Computed values

Crystal; Symmetry; Method; ΔEf [eV per atom]
orthorhombic scandium yttrium aluminum nitride Sc4YAlN6; Amm2, no. 38; r2SCAN; -1.9
orthorhombic WGeSi; Cmmm, no. 65; PBEsol; -0.2
InB3As2Sb2; R3m; PBEsol; 0.3
AuGa7; Fm-3m; LDA; 0.0